Computed values

Compound & Symmetry & Method & Modulus of elasticity in shear [GPa] & Modulus of elasticity in tension [GPa] \\
\hline
Tl-2234 (Tl-2234) & - & DFT-r2SCAN & 58 & 146 \\
HfZrCN & R3m & DFT-r2SCAN & 189 & 455 \\